harmonic transition-state theory on RPBE//rev-vdW-DF2 gives the elementary step CH3CO* + * → CH3* + CO* on Ru(10-11) a log10 of the forward rate coefficient in s⁻¹ at 200 °C of 2.6, a log10 of the forward rate coefficient in s⁻¹ at 300 °C of 4.5, a log10 of the forward rate coefficient in s⁻¹ at 400 °C of 5.9 and a log10 kb (s⁻¹ per site, unit coverages) at 300 °C of -1.9.